Computed values

β-ZrF4(100), reaction Zr* + N2H4(g) → Zr(N2H4)* at a top Zr atom (originally bonded to 6 F), 1.54 nm² cell by r²SCAN+rVV10 (remark: not checked against measurements; a state may be metastable) -> reaction energy of ligand uptake -1.98 eV
HfF₄(100) surface, reaction Hf(tfac)* + F* + Htfac(g) → Hf(tfac)2* + HF(g) (tfac = trifluoroacetylacetonate) at a top Hf atom (originally bonded to 6 F), 1.52 nm² cell by HSE06-D3(BJ)//r²SCAN+rVV10 (remark: not checked against measurements; a state may be metastable) -> reaction energy of ligand uptake -0.08 eV
surface-fluorinated monoclinic ZrO₂(1̄11) (F coverage: 18.0 atoms/nm²), reaction Zr(NH2)3* + F* + NH3(g) → Zr(NH2)4* + HF(g) at a top Zr atom (originally bonded to 6 F; already out on the surface, 6.4 Å from its lattice site), in a rebuilt form of the surface, 1.33 nm² cell by rev-vdW-DF2//r²SCAN+rVV10 (remark: not checked against measurements; a state may be metastable; includes a rearrangement of the surface; the surface has many rebuilt forms, and lower ones may exist; the surface is metastable, as it has a lower form) -> reaction energy of ligand uptake 0.95 eV
MnCl₂(101̄4) surface, reaction Mn(NMe3)* + NMe3(g) → Mn(NMe3)2* at a top Mn atom (originally bonded to 5 Cl), 1.58 nm² cell by RPBE//r²SCAN+rVV10 (remark: not checked against measurements; a state may be metastable) -> reaction energy of ligand uptake 0.47 eV
fivefold-coordinated site on the α-AlF₃ (011̄2) surface, reaction Al(CH3COO)2* + F* + CH3COOH(g) → Al(CH3COO)3* + HF(g) at a top Al atom (originally bonded to 5 F), 1.92 nm² cell by ωB97M-V//r²SCAN+rVV10 (remark: not checked against measurements; a state may be metastable) -> reaction energy of ligand uptake 0.60 eV
fluorinated (0001)-oriented alpha-phase Al₂O₃, fluorine areal density 10.2×10¹⁴ cm⁻², reaction Al(NMe2)* + F* + HNMe2(g) → Al(NMe2)2* + HF(g) at a top Al atom (originally bonded to 3 F and 3 O), in a rebuilt form of the surface, 1.37 nm² cell by rev-vdW-DF2//r²SCAN+rVV10 (remark: not checked against measurements; the surface has many rebuilt forms, and lower ones may exist) -> reaction energy of ligand uptake 0.25 eV
CdF2(111), reaction Cd* + F* + Hacac(g) → Cd(acac)* + HF(g) at a top Cd atom (originally bonded to 7 F), 1.50 nm² cell by r²SCAN+rVV10 (remark: not checked against measurements) -> reaction energy of ligand uptake -0.04 eV
rutile SnO₂(110) fluorinated to a coverage of 9.3 F atoms/nm², reaction Sn(Me2amd)* + F* + H(Me2amd)(g) → Sn(Me2amd)2* + HF(g) (Me2amd = N,N'-dimethylacetamidinate) at a top Sn atom (originally bonded to 5 O and 1 F), 1.29 nm² cell by HSE06-D3(BJ)//r²SCAN+rVV10 (remark: not checked against measurements; a state may be metastable; sensitive to the slab's thickness) -> reaction energy of ligand uptake 0.66 eV
GaF₃ in the amorphous phase, reaction Ga* + F* + H(Me2amd)(g) → Ga(Me2amd)* + HF(g) (Me2amd = N,N'-dimethylacetamidinate) at a top Ga atom (originally bonded to 5 F), 1.39 nm² cell by ωB97M-V//r²SCAN+rVV10 (remark: not checked against measurements; one site of one small amorphous model) -> reaction energy of ligand uptake -0.79 eV
HfF₄(1̄11) surface, reaction Hf* + F* + Al(CH3)3(g) → Hf(CH3)* + AlF(CH3)2(g) at a top Hf atom (originally bonded to 6 F), 1.78 nm² cell by RPBE//r²SCAN+rVV10 (remark: not checked against measurements) -> reaction energy of ligand uptake 0.33 eV
MgF₂(110) surface, reaction Mg(CF3COO)* + F* + CF3COOH(g) → Mg(CF3COO)2* + HF(g) at a top Mg atom (originally bonded to 5 F), 1.58 nm² cell by ωB97M-V//r²SCAN+rVV10 (remark: not checked against measurements; a state may be metastable) -> reaction energy of ligand uptake 0.15 eV
β-Si₃N₄(0001) (θ_F = 6.0 nm⁻², θ_NH = 6.0 nm⁻²), reaction Si* + F* + CH3COOH(g) → Si(CH3COO)* + HF(g) at a top Si atom (originally bonded to 3 N and 1 F), 1.50 nm² cell by RPBE//r²SCAN+rVV10 (remark: not checked against measurements) -> reaction energy of ligand uptake 0.85 eV